Computed values

one-shot HSE06 on r2SCAN+rVV10 orbitals and geometries run on free-standing ZrO₂ slab (parent phase: tetragonal P42/nmc, orientation: (101), cation layers: 6), hkl for a 3.6 × 3.6 × 5.2 Å cell, bare, 1 × (Zr → Ca) and 1 V_O per 45 Å² cell, dopants mid-slab (remark: not checked against measurements; the doped film is only metastable; includes a rearrangement of a face) finished: solution energy per Ca from rock-salt (B1) CaO, precipitating monoclinic ZrO₂ = -0.043 eV per Ca
LDA on r2SCAN+rVV10 geometries run on isolated slab of 7 cation layers cleaved from bulk α-Al₂O₃ (corundum, R3̄c) along the (0001) plane, indexed on a 4.8 × 4.8 × 13.0 Å cell, 2×2 cell, bare, 2 Ca for Al and 1 O vacancy per 78 Å² cell, dopants in the second cation layer (remark: not checked against measurements) finished: solution energy (taking up rock-salt CaO and giving off corundum) = 1.564 eV per Ca, dopant-induced shift in the vacuum-level step ΔE_vac (dopant side minus far side) = -0.26 eV
r2SCAN+rVV10 run on a free-standing (10-10) film of 6 cation layers cut from wurtzite (P63mc) ZnO, 2×1 cell, bare, doped with 1 Ca for Zn per 34 Å² cell, dopants in the outermost cation layer (remark: not checked against measurements) finished: solution energy (taking up rock-salt CaO and giving off wurtzite ZnO) = 0.084 eV per Ca, dopant-induced shift in the vacuum-level step ΔE_vac (dopant side minus far side) = -2.03 eV
PBEsol on r2SCAN+rVV10 geometries run on freestanding anatase-phase (I41/amd) TiO₂ nanosheet with (101) faces and 6 cation layers, bare 2×1 supercell of 39 Å² with 1 Ca substituting for Ti and 1 O vacancy, dopants in cation layer 2 from the surface (remark: not checked against measurements) finished: solution energy (taking up rock-salt CaO and giving off rutile TiO2) = 1.219 eV per Ca, dopant-induced shift in the vacuum-level step ΔE_vac (dopant side minus far side) = -0.03 eV